{"formula": "hafnium oxide", "case": "lattice O atom given an initial recoil energy, monoclinic baddeleyite structure, axes a < b < c, β = 99°, bonded to 4 Hf, 192-atom cell at 0 K, kicked along [0.17 -1 0.28], 30° from pointing at a bonded neighbour, on a line that passes 1.1 Å from the Hf atom 1.9 Å ahead", "xc": "r²SCAN molecular dynamics", "remark": "this method missed its lab check in oxides", "TDE for any surviving defect [eV]": 34.2, "threshold displacement energy for Frenkel pair formation (not necessarily involving the struck atom) [eV]": 34.2}
{"formula": "ordered Si0.5Ge0.5", "sg": "F-43m", "case": "lattice Si atom given an initial recoil energy, 4 Ge nearest neighbours, 144-atom supercell at 0 K, initial velocity ~3° from [100] and 53° from the vector to one of those neighbours, aimed to miss the Ge atom 4.2 Å ahead by 1.8 Å", "xc": "r²SCAN molecular dynamics", "remark": "not checked against measurements", "TDE for any surviving defect [eV]": 18.0, "threshold displacement energy for Frenkel pair formation (not necessarily involving the struck atom) [eV]": 18.0}
{"formula": "silicon carbide", "sg": "P6_3mc", "case": "lattice Si atom given an initial recoil energy, 4H polytype, PKA on one of the inequivalent sites with 4 C nearest neighbors, 192-atom supercell at 0 K, recoil along [1 -0.01 -0.99 -0.23], 4° from the direction to a bonded neighbor, impact parameter 0.1 Å with the C atom 1.9 Å ahead", "xc": "r²SCAN molecular dynamics", "remark": "not checked against measurements", "TDE for any surviving defect [eV]": 19.7, "threshold displacement energy for Frenkel pair formation (not necessarily involving the struck atom) [eV]": 19.7}
{"formula": "magnesium oxide", "sg": "Fm-3m", "case": "lattice Mg atom given an initial recoil energy, PKA coordinated by 6 O, 184-atom supercell, 0 K, recoil direction [-0.1 0.11 -1], 8° from the direction to a bonded neighbor, impact parameter 0.3 Å with the O atom 2.1 Å ahead", "xc": "PBEsol molecular dynamics", "remark": "the same calculation in r2SCAN missed its lab check in oxides", "TDE for any surviving defect [eV]": 77.5}
{"formula": "Si3N4", "case": "recoiling N atom, β-Si3N4 structure, on a threefold axis, bonded to 3 Si, 182-atom cell at 0 K, kicked along [-0.01 0.26 -0.26 -1], 64° from pointing at a bonded neighbour, on a line that passes 1.5 Å from the N atom 2.4 Å ahead", "xc": "r²SCAN molecular dynamics", "remark": "not checked against measurements", "TDE for any surviving defect [eV]": 16.4, "threshold displacement energy for Frenkel pair formation (not necessarily involving the struck atom) [eV]": 16.4}
{"formula": "silicon", "sg": "Fd-3m", "case": "lattice Si atom given an initial recoil energy, PKA coordinated by 4 Si, 144-atom supercell, 0 K, recoil direction [0.72 1 0.27], 24° from the direction to a bonded neighbor, impact parameter 1.0 Å with the Si atom 2.1 Å ahead", "xc": "r²SCAN molecular dynamics", "remark": "not checked against measurements; may be too low, as the damage wasn't relaxed", "TDE for any surviving defect [eV]": 19.7, "threshold displacement energy for Frenkel pair formation (not necessarily involving the struck atom) [eV]": 19.7}
{"formula": "germanium", "sg": "Fd-3m", "case": "lattice Ge atom given an initial recoil energy, 4 Ge nearest neighbours, 144-atom supercell at 0 K, initial velocity ~3° from [110] and 37° from the vector to one of those neighbours, aimed to miss the Ge atom 4.0 Å ahead by 0.2 Å", "xc": "r²SCAN molecular dynamics", "remark": "not checked against measurements", "TDE for any surviving defect [eV]": 31.1, "threshold displacement energy for Frenkel pair formation (not necessarily involving the struck atom) [eV]": 31.1}
{"formula": "alumina", "case": "lattice O atom given an initial recoil energy, corundum lattice, 190-atom box at 0 K, struck atom with 4 bonds to Al, knock-on direction tilted roughly 3° from [11-20], 24° from heading straight at a bonded atom, O atom 4.8 Å ahead lying 0.2 Å off the initial line of flight", "xc": "r²SCAN molecular dynamics", "remark": "this method missed its lab check in oxides", "TDE for any surviving defect [eV]": 41.0, "threshold displacement energy for Frenkel pair formation (not necessarily involving the struck atom) [eV]": 41.0}